Calculated properties

HfO2 (space group Pca21), La on Hf's site next to Mg on Hf's site, charge 0, spin 1/2, about C1 symmetry, nucleus: Mg with 7 O at 2.00 to 2.46 Å, part of the defect, 2.46 Å from the atom with the most spin by PBEsol on HSE06 geometries (remark: the electron may be partly the host's own) → CQ(²⁵Mg) 8.33 MHz, N↑ − N↓ in the atom's Voronoi cell -0.001 electrons
five-coordinate site of α-AlF3(01-12), ligand transfer F* + Al(CH3)3 → CH3* + AlF(CH3)2, which hands CH3 to a top Al atom (originally bonded to 5 F; already with 2 CH3 in place of as many F), 1.92 nm^2 surface supercell by r²SCAN+rVV10 (remark: the reference surface relaxed to a lower form) → length of the newly formed C-Al bond in the product 1.98 Å
Al3Lu (space group Pm-3m, #221), complex of interstitial C and the Al vacancy (C_i–V_Al) by RPBE (remark: not checked against measurements) → ΔEf relative to the most stable C site (Al-rich limit set by E_f = 0 for a native defect) 1.36 eV, ΔEf relative to the most stable C site (Lu-rich limit set by E_f = 0 for a native defect) 0.53 eV, formation energy relative to the most stable C site, at the midpoint of the chemical potential range 0.94 eV
the reaction Al(iPr-amd)Cl2* → Al(iPr-amd)Cl* + Cl* on Al/Cu-terminated θ-CuAl2(101), iPr-amd: N,N'-diisopropylacetamidinate by harmonic transition-state theory on RPBE//rev-vdW-DF2 → log10 of the reverse rate constant in s⁻¹ at 300 °C, per site at unit coverages 8.0, log10 of the reactive sticking coefficient at 300 °C -14.8